Simulation summary

Q: What does GGA-PBEsol give for tetragonal ScNi4As2(001) (P42/mnm, no. 136) (film thickness 9.3 Å)?
A: The electronic density of states near the Fermi level (within about 0.2 eV) is 0.820 states/eV per atom.

Task: estimate the GGA-PBEsol result for Hf2AlN MAX phase(11-20) (film thickness 7.9 Å).
Answer: electronic density of states near the Fermi level (within about 0.2 eV) 0.612 states/eV per atom

Q: What does vdW-DF-C09 give for rhombohedral Ir4Rh(10-11) (R-3m, no. 166) (film thickness 9.3 Å)?
A: The electronic density of states near the Fermi level (within about 0.2 eV) is 1.255 states/eV per atom.

Task: estimate the r²SCAN result for the (001) surface of Au8CuIn2 (Immm) (5.9 Å film) (remark: doubtful).
Answer: electronic density of states near the Fermi level (within about 0.2 eV) 0.266 states/eV per atom

Task: estimate the vdW-DF-cx result for tetragonal Ti4Pd4Zn(001) (I4/mmm, no. 139) (film thickness 5.7 Å).
Answer: electronic density of states near the Fermi level (within about 0.2 eV) 1.265 states/eV per atom

Task: estimate the PBEsol+SOC result for orthorhombic U2TlSe6 (Immm, no. 71).
Answer: electronic density of states near the Fermi level (within about 0.2 eV) 1.252 states/eV per atom, maximum local spin moment 1.389 Bohr magnetons and maximum magnitude of the site-projected orbital moment 1.804 Bohr magnetons

Task: estimate the DFT-LDA result for hexagonal CuGe(10-10) (P63/mmc, no. 194) (film thickness 13.1 Å).
Answer: electronic density of states near the Fermi level (within about 0.2 eV) 0.435 states/eV per atom

Task: estimate the GGA-PBEsol result for a (110) slab of Ta8Zn (thickness ~14 Å, Nb replacing the outermost Ta atoms).
Answer: electronic density of states near the Fermi level (within about 0.2 eV) 0.951 states/eV per atom

Q: What does r2SCAN+D3(BJ)+SOC give for ZrVS2Se2 (P2/m)?
A: The electronic density of states near the Fermi level (within about 0.2 eV) is 0.329 states/eV per atom, the maximum local spin moment is 1.333 Bohr magnetons and the maximum magnitude of the site-projected orbital moment is 0.019 Bohr magnetons.

Q: What does GGA-PBEsol give for rhombohedral PtCu6(10-11) (R-3, no. 148) (film thickness 12.9 Å)?
A: The electronic density of states near the Fermi level (within about 0.2 eV) is 0.357 states/eV per atom.

Q: What does GAM give for orthorhombic Ag2Cu7(110) (Immm, no. 71) (film thickness 8.4 Å)?
A: The electronic density of states near the Fermi level (within about 0.2 eV) is 0.284 states/eV per atom.

Task: estimate the r²SCAN result for trigonal MoCoNi (P3m1, no. 156).
Answer: electronic density of states near the Fermi level (within about 0.2 eV) 1.137 states/eV per atom, mean carrier speed at the Fermi energy 3.246 10⁵ m/s, DOS spin polarization near EF -30.58 % and maximum local spin moment 1.581 Bohr magnetons

Task: estimate the r²SCAN result for rhombohedral TiCrC (R3m, no. 160).
Answer: electronic density of states near the Fermi level (within about 0.2 eV) 0.813 states/eV per atom and mean carrier speed at the Fermi energy 2.399 10⁵ m/s

Q: What does r²SCAN give for tetragonal LaGa6(101) (P4/nbm, no. 125) (film thickness 9.4 Å)?
A: The electronic density of states near the Fermi level (within about 0.2 eV) is 0.337 states/eV per atom.

Q: What does DFT-LDA give for orthorhombic Y4ZnGa3 (Imm2, no. 44)?
A: The electronic density of states near the Fermi level (within about 0.2 eV) is 0.957 states/eV per atom.

Task: estimate the r²SCAN result for the (001) surface of TiV2Si6 (C222) (12.8 Å film).
Answer: electronic density of states near the Fermi level (within about 0.2 eV) 0.549 states/eV per atom

Task: estimate the GGA-PBEsol result for tetragonal PtSi (I4/mcm, no. 140).
Answer: electronic density of states near the Fermi level (within about 0.2 eV) 0.183 states/eV per atom

Task: estimate the GGA-PBEsol result for tetragonal BaMgAu (P4/nmm, no. 129).
Answer: electronic density of states near the Fermi level (within about 0.2 eV) 0.736 states/eV per atom

Task: estimate the r²SCAN result for rhombohedral Pt2NiAl4 (R-3m, no. 166).
Answer: electronic density of states near the Fermi level (within about 0.2 eV) 0.388 states/eV per atom

Q: What does HSE give for tetragonal CaNiSb2(100) (P4/nmm, no. 129) (film thickness 10.8 Å) (remark: doubtful)?
A: The electronic density of states near the Fermi level (within about 0.2 eV) is 0.489 states/eV per atom.

Q: What does r²SCAN give for alpha-Ta(311) (film thickness 4.5 Å)?
A: The electronic density of states near the Fermi level (within about 0.2 eV) is 1.053 states/eV per atom.

Q: What does r2SCAN+SOC give for a (001) slab of LuSn2 (thickness ~8 Å, Y replacing the outermost Lu atoms) (remark: doubtful)?
A: The electronic density of states near the Fermi level (within about 0.2 eV) is 0.455 states/eV per atom.

Task: estimate the HSE result for monoclinic Ta2RuPt(001) (C2/m, no. 12) (film thickness 14.5 Å).
Answer: electronic density of states near the Fermi level (within about 0.2 eV) 0.577 states/eV per atom

Task: estimate the PBEsol+SOC result for the (100) surface of H2V2O5 (C2/m) (6.0 Å film).
Answer: electronic density of states near the Fermi level (within about 0.2 eV) 0.351 states/eV per atom, maximum local spin moment 0.993 Bohr magnetons and maximum magnitude of the site-projected orbital moment 0.015 Bohr magnetons

Q: What does BLYP give for tetragonal Hf4SiP(101) (P4/mcc, no. 124) (film thickness 4.0 Å)?
A: The electronic density of states near the Fermi level (within about 0.2 eV) is 0.823 states/eV per atom.

Q: What does r2SCAN+SOC give for trigonal Hf3NbAl2C2(11-20) (P3m1, no. 156) (film thickness 8.0 Å)?
A: The electronic density of states near the Fermi level (within about 0.2 eV) is 0.542 states/eV per atom.

Q: What does BEEF-vdW give for SrMg2InSn (I4mm)?
A: The electronic density of states near the Fermi level (within about 0.2 eV) is 0.262 states/eV per atom.

Q: What does rVV10 give for a 2D slab of monoclinic MoVSe2Te2 (Pm, no. 6) (1L nanosheet)?
A: The electronic density of states near the Fermi level (within about 0.2 eV) is 0.603 states/eV per atom, the DOS spin polarization near EF is -24.33 % and the maximum local spin moment is 0.712 Bohr magnetons.

Task: estimate the r²SCAN result for the (110) surface of MgIrAgIn (F-43m) (4.6 Å film).
Answer: electronic density of states near the Fermi level (within about 0.2 eV) 0.512 states/eV per atom

Task: estimate the r²SCAN result for tetragonal Ru3CoAl4(100) (I4/mmm, no. 139) (film thickness 6.2 Å).
Answer: electronic density of states near the Fermi level (within about 0.2 eV) 0.505 states/eV per atom, DOS spin polarization near EF -13.18 % and maximum local spin moment 1.721 Bohr magnetons

Q: What does TM give for a (110) slab of TaAu2Cu (slab thickness of about 8 Å)?
A: The electronic density of states near the Fermi level (within about 0.2 eV) is 0.708 states/eV per atom.

Task: estimate the WC result for tetragonal TiNi4 (I4/m, no. 87).
Answer: electronic density of states near the Fermi level (within about 0.2 eV) 1.293 states/eV per atom